First-principles data

DFT-PBEsol predicts that a thin film exposing the (110) face of Sc-Ir-Ga compound ScIrGa2 (~8 Å thick, indexed on the ordered crystal's axes, outermost Sc replaced by Mg) has a work function of 3.88 eV.
HSEsol predicts that the (010) surface of Mg3HfTi2N6 in C2/m (9.2 Å film) (remark: doubtful: it includes the strain energy of another functional's geometry) has a surface energy of 2.61 J/m2.
DFT-r2SCAN gives a neutral Y-on-Sc antisite defect (Y_Sc) in Y3ScO6 (yttrium scandium oxide) in Cmc21, orthorhombic (40 atoms per supercell) a mean outward shift of the defect site's first shell of neighbours of 0.109 Å and a largest shift of a host atom of 0.161 Å.
DFT-r2SCAN predicts that ordered Hf0.75Zr2.25O in R32, rhombohedral has a lattice constant a of 5.631 Å and a lattice constant c of 31.05 Å.
DFT-r2SCAN predicts that Ga3InB4As6Sb2 in P1, triclinic has a volume of 19.7 Å³/atom.
r²SCAN+SOC gives the (110) surface of LiTaRuSi in F-43m (10.6 Å film) a surface energy of 2.29 J/m2.
PET-OMat-S (machine-learned potential) gives α′-InAg3(311) surface in Pm-3m, cubic (t_film = 5.0 Å) a surface energy of 0.68 J/m2.
SCAN+rVV10 gives Cs4Bi2O5 in Cm (remark: doubtful) a hole mass (harmonic mean over directions) of 3.910 m_e.